Calculations on triclinic Li4MnNb2WO12 in P1 with r²SCAN+U yield a nearest neighbours (W–O) of 1.81 Å, a nearest neighbours (Nb–O) of 1.86 Å, a nearest neighbours (Mn–O) of 1.90 Å and a nearest neighbours (Li–O) of 1.94 Å.

With r²SCAN, we obtain for tetragonal Mn2Pd6B in P4/mmm an elastic constant (C11) of 267 GPa, an elastic constant (C12) of 86.5 GPa, an elastic constant (C13) of 128 GPa, an elastic constant (C33) of 214 GPa, an elastic constant (C44) of 70.1 GPa and an elastic constant (C66) of 39.6 GPa.

Calculations on orthorhombic La3InS6 in P21212 with r²SCAN yield an electron mass (along c) of 0.44 m_e, an electron mass (along a) of 0.70 m_e and an electron mass (along b) of 1.5 m_e.

Calculations on monoclinic Ag5GeTe6 in C2/m with r²SCAN+rVV10 yield a colour CIELAB (L*) of 71, a colour CIELAB (a*) of 6, a colour CIELAB (b*) of 6 and a colour CIELAB (C*) of 9.

With r²SCAN, we obtain for tetragonal Ni6InBi in P4/mmm a mean Bader charge (Ni) of -0.14 e, a mean Bader charge (In) of 0.54 e and a mean Bader charge (Bi) of 0.33 e.

Calculations on olivine-type NaTbGeO4 with r²SCAN shifted to the HSE06 gap (remark: 4f levels left out) yield an onset of direct absorption at 1 per μm of 5.72 eV, a theoretical onset above band gap of 0.25 eV, an onset of direct absorption at 10 per μm of 6.52 eV, a direct absorption at 589 nm of 0.00 per μm and an efficiency of an ideal solar cell 0.5 μm thick by direct absorption of 0.0 %.

With r²SCAN, we obtain for monoclinic Li2Y2PaS6 in C2/m a volume of 23 Å³ per atom.

Calculations on hexagonal Sc10Ge3Te3 in P-62m with r²SCAN (remark: metallic, and in good metals electrons carry most of the heat) yield a bulk over shear modulus of 1.62, a longitudinal sound speed of 5.40 km/s, a transverse sound speed of 3.14 km/s, a mean sound speed of 3.48 km/s, a Debye temperature of 374 K and a minimum lattice thermal conductivity of 0.84 W/(m K).

With r²SCAN, we obtain for tetragonal YCoCuGe2 in I-4m2 a log moment slope with log volume of 0.87 and a hydrostatic bulk modulus of 114 GPa.

With r²SCAN+U, we obtain for triclinic Li6Ni2O7 in P-1 an energy above hull of 60 meV/atom and a density of 3.59 g/cm³.

With r²SCAN, we obtain for SrCo3Si7 in R-3c a nearest neighbours (Co–Si) of 2.32 Å and a nearest neighbours (Sr–Co) of 2.99 Å.

Calculations on cubic Li7Mg in Fm-3m with r²SCAN yield a field gradient Vzz (Mg) of 0.00 ×10²¹ V/m².